First-principles data

Compound & Symmetry & System & Theory & Remark & Result \\
\hline
triclinic HfGe$_3$O$_8$ & P$\bar{1}$ & P$\bar{1}$ chemical order, 41% hetero-pairs & hybrid DFT (HSE06) & - & average volume per atom 9.8 Å^3/atom \\
trigonal In$_3$Al$_3$P$_2$As$_4$ & P3m1 & +0.75% biaxial strain parallel to (0001) & DFT (r2SCAN) & - & average volume per atom 25.0 Å^3/atom \\
orthorhombic Pt-Zn compound Pt$_5$Zn$_3$ & Pbam & - & HSE03 & - & average volume per atom 14.6 Å^3/atom \\
rhombohedral Zr-Ir-Rh compound Zr$_2$IrRh$_3$ & R$\bar{3}$m & - & LAK & - & DOS within ~0.2 eV of E$_F$ 0.966 states/eV per atom \\
Ba2LiAuIn4 & Amm2 & - & HLE17 & - & DOS within ~0.2 eV of E$_F$ 0.508 states/eV per atom \\
tetragonal Sc$_5$SiS$_4$ & I4/m & - & PET-OMAD-S (machine-learned potential) & - & elastic tensor component C$_{44}$ 36.60 GPa; Voigt-Reuss-Hill Poisson ratio ν$_{VRH}$ 0.261; polycrystalline longitudinal sound velocity 6.944 km s⁻¹; transverse acoustic velocity v$_T$ in polycrystalline form 3.949 km s⁻¹; θ$_D$^el 501.9 K \\
W2O5 & C2/c & -2% biaxial strain in the (001) plane & AM05 & - & DOS within ~0.4 eV of E$_F$ 0.296 states/eV per atom; total energy per atom referenced to zero strain 9.417 meV/atom; average in-plane stress (tensile positive) -6.295 GPa \\
rhombohedral hafnium titanium oxide Hf$_3$TiO$_8$ & R$\bar{3}$m & under 15 GPa & DFT (r2SCAN) & - & harmonic average of the effective mass of holes over crystal directions 0.737 m_e \\
hexagonal nickel indium tin antimonide Ni$_6$In$_2$SnSb & P$\bar{6}$m2 & - & DFT (PBEsol) & - & calculated band gap 0.00 eV \\
monoclinic gallium aluminum nitride GaAlN$_2$ & Cm & - & DFT (r2SCAN) & - & formation energy per atom -1.18 eV/atom \\
HfZrS2Se2 & C2/m & - & r2SCAN+rVV10 & doubtful: it includes the strain energy of another functional's geometry & formation energy per atom -1.72 eV/atom \\
trigonal SrGaSiH & P3m1 & -2.4% biaxial strain parallel to (10$\bar{1}$0) & rev-vdW-DF2 & doubtful: the gap is so narrow that the bands may be inverted & electron effective mass m* 0.29 m_e \\